Crystal	Space group	Theory	Result
ScAg2Sb	P4/mmm	r2SCAN meta-GGA	average volume per atom 20.3 Å³/atom
Ag3GaSn4Sr2	P-4m2	r2SCAN meta-GGA	wavelength at the reflectance minimum 450 nm; dip reflectance 51 %
elpasolite Cs2NaLaCl6	Fm-3m	r²SCAN+rVV10	energy spacing of the two uppermost valence bands 0.00 eV
O17Pb15Ti	Pmm2	r²SCAN+rVV10	average Pb Bader charge 1.24 e; average Ti Bader charge 2.26 e; average O Bader charge -1.23 e
C3H6IN3S2	C2/c	r²SCAN+rVV10	enthalpy of formation -0.14 eV per atom
C10H10Cl3MnN2O	P-1	r²SCAN+rVV10	enthalpy of formation -0.35 eV per atom
Sr(VO)2(PO4)2·4H2O	Cc	r²SCAN+U shifted to the HSE06 gap	long-wavelength limit of the optical refractive index n∞ 1.71; high-frequency dielectric constant 2.92; n at 589 nm 1.73; birefringence in the long-wavelength limit 0.134; birefringence at a wavelength of 589 nm 0.141; νd 50
Ca3P14	P21/c	r2SCAN meta-GGA	elastic stiffness constant C11 65.5 GPa; elastic stiffness constant C12 20.5 GPa; elastic stiffness constant C13 20.2 GPa; elastic stiffness constant C22 38.1 GPa; elastic stiffness constant C23 21.6 GPa; elastic stiffness constant C33 31.2 GPa